DFT results

C12O12Ru4S4 in I-43m, #217 was studied in r2SCAN+rVV10 (remark: doubtful), where its hole effective mass mh* harmonically averaged over directions equals 7.446 m_e.
Sr4Sb2S in I4/mmm, #139 was studied in r2SCAN, where its hole effective mass mh* harmonically averaged over directions equals 0.382 m_e.
Within r2SCAN+D3(BJ), C7H3ClN2O2 in P-1 (remark: doubtful) is found to have a hole effective mass mh* harmonically averaged over directions of 3.495 m_e.
Within rev-vdW-DF2, CO2 in P4_2/mnm, #136 (remark: doubtful) is found to have a hole effective mass mh* harmonically averaged over directions of 3.375 m_e.